Q: What does r2SCAN meta-GGA give for SrSnF6 [R-3] (remark: without LO-TO splitting)?
A: The ω_max(Γ) is 612 1/cm.

Q: What does r2SCAN meta-GGA give for ordered Ge0.1Si0.9 [I-4] (remark: without LO-TO splitting)?
A: The ω_max(Γ) is 512 1/cm.